Computed values

Formula & Space group & Case & Functional & Remark & Result & observed \\
\hline
orthorhombic NbCrS₄ & Cmmm & FM spin arrangement & revPBE & - & magnetic moment 0.45 μB/atom & - \\
rhombohedral Sn₂KRbO₃ & R3̄m & - & DFT (PBE) & - & lowest optical phonon at the zone centre (negative if imaginary) -58.45 cm⁻¹ & - \\
CaAs2O6 & P-31m & - & DFT (r2SCAN) & - & bulk modulus 135 GPa & - \\
monoclinic GeSi₂O₆ & C2 & uniaxially strained by -1.6% along [001] & HSE06@PBE & - & calculated smallest direct gap 6.699 eV & - \\
wurtzite HgSe & P63mc & - & DFT (PBEsol) & - & bulk modulus 51 GPa & HgSe (F-43m): bulk modulus 48.3 GPa \\
tetragonal CoLa₂O₄ & I4/mmm & - & DFT (PBEsol) & doubtful: it includes the strain energy of another functional's geometry & formation energy -2.68 eV/atom & - \\
CaH12O6Br2 & P321 & +1% uniaxial strain along [0001], other dimensions held & DFT (PBEsol) & - & calculated band gap 4.17 eV & - \\
orthorhombic GaAlB₂N₄ & Amm2 & - & DFT (LDA) & - & calculated band gap 3.06 eV & - \\